Computed values

formula	symmetry	case	functional	remark	result
trigonal Zn2CaSb2	P-3m1	V(Sb)^{0}, periodic cell with 30 atoms	DFT-PBE	-	density of states within about 0.4 eV of the Fermi energy 0.144 states/eV per atom
tetragonal RuHfSr2O6	I4/m	-	rSCAN	-	density of states within about 0.4 eV of the Fermi energy 0.239 states/eV per atom; near-EF spin polarization -98.99 %; maximum site-projected spin moment 1.445 μ_B
tetragonal ZnCu4	I4/m	-	PBE+D3(BJ)+SOC	-	density of states within about 0.4 eV of the Fermi energy 0.295 states/eV per atom
monoclinic Pb3MgI8	P2/m	2D form, 2L	PBE+D3(BJ)	-	average nearest-neighbor distance 3.105 Å; thickness between the outermost atoms 10.94 Å; average interlayer spacing 6.959 Å
orthorhombic GaAl3As2Sb2	Pmm2	-	DFT-PBEsol	-	E_f -0.22 eV/atom
hexagonal Ag2Ba2CS	P-6m2	Li(i)^{0}, periodic cell with 24 atoms	PBE+D3	doubtful	density of states within about 0.4 eV of the Fermi energy 0.254 states/eV per atom
trigonal niobium hemicarbide	P-3m1	(0001) biaxial strain, ε∥ = -1%	DFT-r2SCAN	-	density of states within about 0.4 eV of the Fermi energy 0.392 states/eV per atom
orthorhombic Si3GeSn2	Imm2	-	DFT-PBE	-	arithmetic mean of the Voigt and Reuss shear moduli 41.56 GPa; Hill Young's modulus EH 101.1 GPa; Hill-averaged Poisson ratio 0.216; hardness (Vickers, empirical estimate) 6.276 GPa; polycrystalline longitudinal sound velocity 5.225 km s⁻¹